{"formula": "anatase TiO2", "sg": "I41/amd", "case": "Nb on Ti's site", "xc": "DD-RSH-CAM", "distance from the Nb atom to its nearest neighbour, O (charge +1) [Å]": 1.94, "displacement of the Nb atom from the lattice site (charge +1) [Å]": 0.00}
{"formula": "gas-phase dissociative ionization e⁻ + Al(vinyl)Cl → Al(vinyl) + Cl⁺ + 2 e⁻", "xc": "r²SCAN-D4//ωB97X-D3(BJ)", "remark": "not checked against measurements", "thermochemical threshold energy at 0 K [eV]": 16.93}
{"formula": "N solute at the fcc Cu Σ3 (112)[11̄0] STGB", "case": "interstitial solute, N/A = 6.39 nm⁻²", "xc": "r²SCAN + Landauer transport", "remark": "this method missed its lab check on pure metals' clean boundaries; the solute changed the boundary's structure; may not be converged", "specific resistance added to the clean boundary's [fΩ m²]": 0.709, "specific resistance [fΩ m²]": 0.814, "mean electron reflection probability [%]": 47.9, "Landauer conductance per area [×10¹⁵ S/m²]": 0.5882}
{"formula": "rock-salt lanthanum bismuthide", "case": "crystal structure from r2SCAN", "xc": "PBEsol + Boltzmann transport with a constant relaxation time", "remark": "the same calculation in r2SCAN missed its lab check on Hall coefficients for a constant mean free path; without dispersion, so weakly bound layers or chains may lie too far apart; the mean Hall coefficient's sign depends on the scattering that is assumed", "ordinary weak-field Hall coefficient at 295 K (negative if electron-like) [×10⁻¹⁰ m³/C]": -46.5}
{"formula": "gaseous WO", "case": "name: tungsten monoxide", "xc": "B2GP-PLYP-D3(BJ)//ωB97X-D3(BJ)", "remark": "the singlet is spin-contaminated, so the true gap is probably about twice this; a ground state's spin is unsure", "electronic energy of the singlet relative to the triplet [eV]": 0.27}
{"formula": "O on N's site in a stack of amorphous HfO2 and amorphous SiO2 between TiN(001) electrodes with 1.7 more O per nm²", "case": "4.2 Å inside the electrode from interface 1 (with the amorphous HfO2), at a site bonded to 6 Ti, 8.6×10¹³ per cm²", "xc": "HSE06", "remark": "one site in one model; only its sign was checked against measurements", "shift of the electron barrier (positive if the effective work function rises) [eV]": -0.01}
{"formula": "a-Al₂O₃ slab with 7.2 surface OH per nm²", "case": "reaction [C6H6N]* + Ru(tmm)(CO)3 → [C6H6N]Ru(tmm)(CO)2* + CO (Ru(tmm)(CO)3 = tricarbonyl(trimethylenemethane)ruthenium) at a full inhibitor layer of aniline (bound by aniline + OH* → C6H6N* + H2O; 4.5 per nm²), less one molecule per cell,, 1.11 nm² supercell", "xc": "r²SCAN+rVV10", "remark": "not checked against measurements; one patch of a glass that a learned potential made; the slab has a lower form", "reaction energy (from the separated reactants to the adsorbed products) [eV]": 0.93, "reaction energy (from the separated reactants to the separated products) [eV]": 1.08}
{"formula": "cubic diamond (carbon)", "case": "point defect Cl_{C}, charge +2, spin 1/2, about C3v symmetry, nucleus: C with 4 C at 1.54 to 1.55 Å, 2.54 Å from the atom with the most spin, mean of 6 alike", "xc": "HSE06", "principal ¹³C hyperfine value (smallest in size) [MHz]": 5.30, "principal ¹³C hyperfine value (middle in size) [MHz]": 5.56, "principal ¹³C hyperfine value (largest in size) [MHz]": 8.69, "core-polarization part of the isotropic ¹³C hyperfine coupling [MHz]": -0.69}
{"formula": "GaAs (F-43m) at a substitutional C doping level of 6.9×10²⁰ cm⁻³ (As-site dopant fraction x = 3.12%)", "case": "neutral dopants on a regular lattice, r2SCAN cell of the dopant-free crystal, SOC off", "xc": "r2SCAN", "remark": "not checked against measurements", "shift on doping of the lowest level into which the conduction band edge splits [eV]": -0.134, "spectral weight of the lowest level into which the conduction band edge splits [%]": 86, "shift on doping of the second-lowest level into which the conduction band edge splits [eV]": 0.365, "spectral weight of the second-lowest level into which the conduction band edge splits [%]": 11}
{"formula": "added Ru atom in a-AlN", "case": "ground-state site in each structural model, averaged over models", "xc": "PBEsol on r²SCAN geometries", "remark": "not checked against measurements; a learned potential made the glass", "transition level above valence band (+2/+1) [eV]": 0.57, "transition level above valence band (+1/0) [eV]": 0.82, "transition level above valence band (0/-1) [eV]": 1.60}
{"formula": "MeOH adsorbed on α-cristobalite SiO2(101) with 4.9 Si-CH3 per nm²", "case": "adsorbed as the whole molecule, 0.61 per square nanometre", "xc": "r²SCAN+rVV10", "deformation energy of the surface [eV]": 0.03, "deformation energy of the adsorbate [eV]": 0.01, "interaction energy of the deformed adsorbate and surface [eV]": -0.44, "nonlocal dispersion term of the adsorption energy [eV]": -0.17, "zero-point energy change on adsorption [eV]": 0.04, "highest harmonic wavenumber of the adsorbate [cm-1]": 3739}
{"formula": "gas-phase dissociation MoCl(NMe2)⁺ → MoCl⁺ + NMe2", "xc": "ωB97M-V//ωB97X-D3(BJ)", "remark": "not checked against measurements; unsure, as CCSD(T) disagrees", "dissociation energy at 0 K [eV]": 4.01}
{"formula": "gas-phase reaction GeI → Ge + I", "xc": "ωB97M(2)//PBE0-D3(BJ)", "remark": "spin-orbit coupling is treated only roughly", "bond dissociation enthalpy at 298 K [kJ/mol]": 269.1}
{"formula": "adsorbed O on the H-saturated Ge(111) surface, one H per surface Ge atom", "case": "coverage 0.80 per nm², reacted: OH (with H from the surface, on Ge)", "xc": "HSE06-D3//r²SCAN+rVV10", "remark": "not checked against measurements; other products may be lower", "reactive adsorption energy from the gas (negative if exothermic) [eV]": -5.23}
{"formula": "clean Ru(0001) vs. amorphous HfO₂ with 6.7 OH/nm²", "case": "initial uptake of tricarbonyl(trimethylenemethane)ruthenium after the inhibitor butylphosphonic acid (100 Pa; a full layer wherever it stays), gas-phase precursor at a pressure of 10 Pa", "xc": "transition-state theory on optB88-vdW//r²SCAN+rVV10 (no better than guessing on published processes)", "remark": "r2SCAN+rVV10 missed its lab check on sticking probabilities; first steps on ideal surfaces, not a film's selectivity; one patch of a glass that a learned potential made; this approach missed its lab check on selectivity; uptake on HfO2 may be too high; uptake on Ru(0001) is rough", "log10 of the uptake rate on Ru(0001) over that on HfO2 (150 °C)": -41.2, "log10 of the uptake rate on Ru(0001) over that on HfO2 (250 °C)": -33.5}
{"formula": "sp²-bonded amorphous BN", "case": "reaction B-N + HF → B-F + H-N of one molecule with one B-N bond, lowest-lying among such bonds considered", "xc": "r²SCAN+rVV10", "remark": "this method missed its lab check on reaction energies; the glass is a bond-switching model", "reaction energy (from the free gas and the empty glass, negative if favourable) [eV]": -3.80}